Calculated properties

PBEsol0 predicts that SiSb$_{4}$Se$_{7}$ (No. 164) (remark: doubtful) has a calculated smallest direct gap of 0.773 eV.

PBEsol+DMFT predicts that Hf$_{5}$Mn$_{4}$Co (No. 123) has a largest screened d-shell local moment in the paramagnetic phase of 0.720 Bohr magnetons, a largest instantaneous d-shell magnetic moment of 2.013 Bohr magnetons and a quasiparticle mass enhancement of 1.524.

r2SCAN+D3(BJ) gives SiGeSb2Se6 (R3) an average volume per atom of 26.5 A^3/atom.

DFT (PBEsol) predicts that Fe2CrMn (Fm-3m) has an electronic density of states near the Fermi level (within about 0.2 eV) of 0.997 states/eV per atom, an average electron speed at the Fermi level of 2.574 10⁵ m/s, an electron spin polarization in an energy window around E$_{F}$ of 49.64 %, a shear modulus (VRH average) of 96.41 GPa, an E$_{VRH}$ of 256.0 GPa and a second-order elastic constant C$_{11}$ of 311.3 GPa.